Computed values

| Formula | Case | Theory | Remark | Average a-axis dynamical effective charge of titanium [e] | Mean Born effective charge Z*bb of Ti [e] | Average c-axis Born charge of titanium [e] | Average a-axis dynamical effective charge of phosphorus [e] | Mean Born effective charge Z*bb of P [e] | Average c-axis Born charge of phosphorus [e] |
|---|---|---|---|---|---|---|---|---|---|
| anatase TiO2 supercell of 12 formula units containing 4 P substituted for Ti and 1 Ti vacancy | lowest arrangement found, stress-free, space group P1, the ideal anatase cell's axes a ≤ b | PBEsol on r2SCAN+rVV10 geometries | not checked against measurements; the anatase cell is partly reconstructed | 5.60 | 5.46 | 5.24 | 4.66 | 4.53 | 4.19 |